Compound, Case, Method, Remark, ΔE‡ relative to the adsorbed reactants [eV], ΔE‡ measured from the separated reactants [eV], Reverse barrier [eV], Largest energy rise from any state to a later one on the reaction profile (overall barrier) [eV]
hydroxylated (101) face of α-cristobalite (SiO₂) bearing 4.9 Q³ silanols per nm², "etch step (*O)2(*S)SiF + H(g) → (*O)2SiHF + *S• (H• breaking the Si-S back bond, from the Si side; S in place of one of the site's O neighbours), 1.63 nm² slab model", rev-vdW-DF2//r2SCAN+rVV10, r2SCAN+rVV10 missed its lab check on barriers; a lower path may exist; semilocal DFT tends to lower or remove radicals' barriers, 0.22, 0.14, 0.10, 0.22